Simulation summary

Formula  Symmetry  Functional  Remark  Result  observed
AgZnAlO$_3$  Cm, No. 8  r2SCAN meta-GGA  -  density 6.00 g/cm³; energy above competing phases 63 meV/atom; cohesive energy 4.68 eV/atom  -
(110) MnCo$_3$Ga$_4$ surface  P4/mmm, No. 123  r2SCAN meta-GGA  -  work function 4.73 eV  -
MgSb$_5$  C2/m, No. 12  r²SCAN+rVV10  -  density 5.95 g/cm³; energy above competing phases 30 meV/atom; cohesive energy 2.74 eV/atom; states at Fermi level 0.07 per eV per atom  -
AuCrF$_7$  P1, No. 1  r²SCAN+U+rVV10  -  net magnetic moment 0.00 μB per atom  -
β-tungsten monoboride  -  r2SCAN meta-GGA  -  formation energy -0.36 eV per atom  WB (α, tetragonal Bg α-MoB-type, I41/amd): formation enthalpy -63 kJ/mol, or -0.326 eV/atom (298 K)
MoBe$_2$C$_2$  P6$_3$/mmc, No. 194  r2SCAN meta-GGA  -  volume 8.1 Å³ per atom  -
Ba$_3$La$_2$Sb$_4$  P2$_1$/c, No. 14  r2SCAN meta-GGA  -  volume 38.4 Å³ per atom  -
Al$_3$CO$_2$  P3, No. 143  r²SCAN+rVV10  -  calculated band gap 0.00 eV  -
In3Mo4N8  P63/mmc  r2SCAN meta-GGA  -  volume 11.7 Å³ per atom  -
V$_3$Ni$_{20}$P$_6$  Fm$\bar{3}$m, No. 225  r2SCAN meta-GGA  the magnetic order is undecided  largest atomic moment 1.97 μB; magnetisation 0.10 T; size of the spin polarisation at Fermi level 53 %; lead of parallel spins over the best other order -30 meV per magnetic atom  -
CaAgCuCl4  Pnma  r2SCAN meta-GGA  -  formation energy -1.49 eV per atom  -
RbCdInBi$_2$  Cmme, No. 67  r²SCAN with spin-orbit coupling  -  band gap by r2SCAN with spin-orbit coupling 0.00 eV  -
Cu2TiO3  C2/m  r²SCANh  -  volume 11.4 Å³ per atom  -
Cr5O9  C2/c  r²SCAN+U  -  net magnetic moment 0.86 μB per atom  -
MoSi$_3$  P2$_1$/m, No. 11  r2SCAN meta-GGA  -  formation energy -0.24 eV per atom  -
BeMnO$_2$  Pna2$_1$, No. 33  r²SCAN+U  -  bulk modulus 163 GPa  -